OH-terminated amorphous HfO2 (6.7 OH nm⁻²), surface Hf atom (bonded to 6 O, and to F of the adsorbate; 3.1 Å below the adsorbate-free surface's top heavy atom) beside intact adsorbed XeF2, coverage 0.84 × 10¹⁴ cm⁻² by PBEsol ΔSCF on r2SCAN+rVV10 geometries (remark: its lab check passed, but had no case like this; one small patch, and a learned potential made the glass; its calibration, in a metal, may not carry over; at best metastable, as a reacted form is lower; less sure for a transition metal in a compound) => core-level Hf 4f7/2 binding energy (from the vacuum level of the adsorbate-free surface, calibrated to one measured line) 20.58 eV
(101)-oriented α-cristobalite SiO2 with a single-silanol surface concentration of 4.9 × 10¹⁴ cm⁻², Hf atom (in C12H34HfN4; bonded to 4 N, and to O of the surface) of reacted Hf(NEtMe)4 (turned into C12H34HfN4 (with H2 from the slab, on O)), coverage 0.61 × 10¹⁴ cm⁻² by HSE06 ΔSCF on r2SCAN+rVV10 geometries (remark: its lab check passed, but had no case like this; its calibration, in a metal, may not carry over; other products may be lower; less sure for a transition metal in a compound) => core-level Hf 4f7/2 binding energy (from the vacuum level of the adsorbate-free surface, calibrated to one measured line) 21.92 eV